DFT results

At the HSE06 on r2SCAN geometries level, Sb-substituted ZnO (P63mc, Zn-site dopant fraction 6.25%, dopant concentration 2.6×10²¹ cm⁻³) (periodic array of neutral dopants, at the undoped r2SCAN lattice, site symmetry 1, no spin-orbit coupling) (remark: not checked against measurements) shows a computed forbidden energy gap of the dopant-free host of 2.514 eV. According to HSE06 on r2SCAN geometries, InGaZnO4 (R3m) with Nb on 11.1% of the Zn sites (1.4×10²¹ cm⁻³) (crystal with Ga and Zn in separate layers, periodic array of neutral dopants, at the undoped r2SCAN lattice, no spin-orbit coupling) (remark: not checked against measurements) has a computed forbidden energy gap of the dopant-free host of 2.995 eV. At the r²SCAN level, Si3Ge in the P-4m2 structure with 4.17% Ga occupancy of the Si sublattice (1.5×10²¹ cm⁻³) (ordered alloy, periodic array of neutral dopants, site beside 2 Si and 2 Ge, at the undoped r2SCAN lattice, site symmetry mm2, no spin-orbit coupling) (remark: not checked against measurements) shows a computed forbidden energy gap of the dopant-free host of 0.553 eV. At the LAK on r2SCAN geometries level, GaAs (F-43m) with Se replacing 3.12% of the As atoms (6.9×10²⁰ cm⁻³) (periodic array of neutral dopants, at the undoped r2SCAN lattice, no spin-orbit coupling) (remark: not checked against measurements) shows a computed forbidden energy gap of the dopant-free host of 1.414 eV. At the LAK on r2SCAN+rVV10 geometries level, 2H-stacked WS2 (P63/mmc) in which bromine substitutes for 1.56% of the sulfur atoms (impurity density 5.7×10²⁰ cm⁻³) (bulk layered crystal, periodic array of neutral dopants, at the undoped r2SCAN+rVV10 lattice, no spin-orbit coupling) (remark: not checked against measurements) shows a computed forbidden energy gap of the dopant-free host of 1.193 eV. According to r²SCAN, gallium-doped silicon (Fd-3m) with a substitutional dopant concentration of 9.2×10²⁰ cm⁻³ (1.85 at.%) (periodic array of neutral dopants, at the undoped r2SCAN lattice, no spin-orbit coupling) (remark: not checked against measurements) has a computed forbidden energy gap of the dopant-free host of 0.779 eV. According to LAK on r2SCAN geometries, SiGe (F-43m) with Sb on 3.7% of the Ge sites (8.7×10²⁰ cm⁻³) (ordered alloy, periodic array of neutral dopants, at the undoped r2SCAN lattice, no spin-orbit coupling) (remark: not checked against measurements) has a computed forbidden energy gap of the dopant-free host of 1.111 eV. At the LAK on r2SCAN geometries level, antimony-doped silicon (Fd-3m) with a substitutional dopant concentration of 3.9×10²⁰ cm⁻³ (0.781 at.%) (periodic array of neutral dopants, at the undoped r2SCAN lattice, no spin-orbit coupling) (remark: not checked against measurements) shows a computed forbidden energy gap of the dopant-free host of 1.136 eV. According to LAK on r2SCAN geometries, Si3Ge (space group P-4m2) in which As replaces 2.08% of the Si atoms (7.5×10²⁰ cm⁻³) (ordered alloy, periodic array of neutral dopants, site beside 2 Si and 2 Ge, at the undoped r2SCAN lattice, site symmetry mm2, no spin-orbit coupling) (remark: not checked against measurements) has a computed forbidden energy gap of the dopant-free host of 0.929 eV. At the LAK on r2SCAN geometries level, Si3Ge (space group P-4m2) in which Sn replaces 0.694% of the Si atoms (2.5×10²⁰ cm⁻³) (ordered alloy, periodic array of neutral dopants, site beside 2 Si and 2 Ge, at the undoped r2SCAN lattice, site symmetry mm2, no spin-orbit coupling) (remark: not checked against measurements) shows a computed forbidden energy gap of the dopant-free host of 0.929 eV. According to LAK on r2SCAN geometries, Ga-site-doped InGaZnO4 (R3m, Ti/(Ti + Ga) = 6.25 at.%, N_Ti = 7.7×10²⁰ cm⁻³) (crystal with Ga and Zn in separate layers, periodic array of neutral dopants, at the undoped r2SCAN lattice, no spin-orbit coupling) (remark: not checked against measurements) has a computed forbidden energy gap of the dopant-free host of 1.978 eV. At the LAK on r2SCAN geometries level, the P42/mnm phase of SnO2 in which titanium substitutes for 2.08% of the tin atoms (5.7×10²⁰ dopants per cm³) (periodic array of neutral dopants, at the undoped r2SCAN lattice, no spin-orbit coupling) (remark: not checked against measurements) shows a computed forbidden energy gap of the dopant-free host of 2.185 eV and a computed lowest unoccupied minus highest occupied band energy in the doped supercell over the k-point set of 2.232 eV. At the r²SCAN level, β-Ga2O3:Ti (C2/m) with [Ti] = 3.2×10²¹ cm⁻³ (8.33% of the Ga sites) (periodic array of neutral dopants, site beside 6 O, at the undoped r2SCAN lattice, no spin-orbit coupling) (remark: not checked against measurements) shows a computed forbidden energy gap of the dopant-free host of 2.965 eV. According to LAK on r2SCAN geometries, Ga-site-doped InGaZnO4 (R3m, Si/(Si + Ga) = 6.25 at.%, N_Si = 7.7×10²⁰ cm⁻³) (crystal with Ga and Zn in separate layers, periodic array of neutral dopants, at the undoped r2SCAN lattice, no spin-orbit coupling) (remark: not checked against measurements) has a computed forbidden energy gap of the dopant-free host of 1.978 eV. According to r²SCAN, Si3Ge (space group P-4m2) in which In replaces 2.08% of the Ge atoms (2.5×10²⁰ cm⁻³) (ordered alloy, periodic array of neutral dopants, at the undoped r2SCAN lattice, no spin-orbit coupling) (remark: not checked against measurements) has a computed forbidden energy gap of the dopant-free host of 0.553 eV. According to TASK on r2SCAN geometries, cubic SiC (3C, F-43m) doped with 7.6×10²⁰ cm⁻³ Ge (1.56% of the Si sites) (periodic array of neutral dopants, at the undoped r2SCAN lattice, no spin-orbit coupling) (remark: not checked against measurements) has a computed forbidden energy gap of the dopant-free host of 1.990 eV and a computed lowest unoccupied minus highest occupied band energy in the doped supercell over the k-point set of 1.995 eV. According to r²SCAN, C-doped InAs (F-43m, 6.25% of In sites substituted, 1.1×10²¹ cm⁻³) (periodic array of neutral dopants, at the undoped r2SCAN+rVV10 lattice, no spin-orbit coupling) (remark: not checked against measurements) has a computed forbidden energy gap of the dopant-free host of 0.134 eV. According to HSE06 on r2SCAN geometries, β-Ga2O3:Al (C2/m) with [Al] = 3.2×10²¹ cm⁻³ (8.33% of the Ga sites) (periodic array of neutral dopants, site beside 6 O, at the undoped r2SCAN lattice, site symmetry m, no spin-orbit coupling) (remark: not checked against measurements) has a computed forbidden energy gap of the dopant-free host of 4.151 eV. At the TASK on r2SCAN geometries level, Bi-doped InP (F-43m, 6.25% of P sites substituted, 1.2×10²¹ cm⁻³) (periodic array of neutral dopants, at the undoped r2SCAN+rVV10 lattice, no spin-orbit coupling) (remark: not checked against measurements) shows a computed forbidden energy gap of the dopant-free host of 1.814 eV and a computed lowest unoccupied minus highest occupied band energy in the doped supercell over the k-point set of 1.603 eV. According to LAK on r2SCAN geometries, InAs (F-43m) with C replacing 3.7% of the As atoms (6.6×10²⁰ cm⁻³) (periodic array of neutral dopants, at the undoped r2SCAN+rVV10 lattice, no spin-orbit coupling) (remark: not checked against measurements) has a computed forbidden energy gap of the dopant-free host of 0.592 eV. At the TASK on r2SCAN geometries level, heavily Ge-doped ZnO (P6₃mc) at a doping level of 5.9×10²⁰ cm⁻³ (1.39% of Zn replaced) (periodic array of neutral dopants, at the undoped r2SCAN lattice, no spin-orbit coupling) (remark: not checked against measurements) shows a computed forbidden energy gap of the dopant-free host of 2.066 eV. According to r²SCAN, P-doped InAs (F-43m, 6.25% of As sites substituted, 1.1×10²¹ cm⁻³) (periodic array of neutral dopants, at the undoped r2SCAN+rVV10 lattice, no spin-orbit coupling) (remark: not checked against measurements) has a computed forbidden energy gap of the dopant-free host of 0.128 eV and a computed lowest unoccupied minus highest occupied band energy in the doped supercell over the k-point set of 0.149 eV. At the r²SCAN level, heavily Mg-doped ZnO (P6₃mc) at a doping level of 5.9×10²⁰ cm⁻³ (1.39% of Zn replaced) (periodic array of neutral dopants, at the undoped r2SCAN lattice, no spin-orbit coupling) (remark: not checked against measurements) shows a computed forbidden energy gap of the dopant-free host of 1.232 eV and a computed lowest unoccupied minus highest occupied band energy in the doped supercell over the k-point set of 1.264 eV. At the LAK on r2SCAN geometries level, Si3Ge (P-4m2) with B on 2.08% of the Ge sites (2.5×10²⁰ cm⁻³) (ordered alloy, periodic array of neutral dopants, at the undoped r2SCAN lattice, no spin-orbit coupling) (remark: not checked against measurements) shows a computed forbidden energy gap of the dopant-free host of 0.929 eV.